{"formula": "OH-terminated amorphous HfO₂ (6.7 OH nm⁻²)", "case": "reaction O-H* + HfCp(NMe2)3 → O-Hf(C5H5)(NMe2)2* + HNMe2 (HfCp(NMe2)3 = (cyclopentadienyl)tris(dimethylamido)hafnium) at a full inhibitor layer of benzotriazole (bound by benzotriazole + OH* → C6H4N3* + H2O; 4.2 per nm²), supercell area 1.19 nm², p_gas = 10 Pa", "xc": "transition-state theory on HSE06-D3(BJ)//r2SCAN+rVV10", "remark": "not checked against measurements; a surface atom is drawn up, over an unknown barrier; from a constrained structure, not a true saddle; one patch of a glass that a learned potential made; the final products' energy is unknown; with estimated vibrations", "log10 of net reaction events per site per second at 150 °C, disregarding competing reactions": -52.6, "log10 of net reaction events per site per second at 250 °C, disregarding competing reactions": -43.9, "log10 of net reaction events per site per second at 350 °C, disregarding competing reactions": -38.0}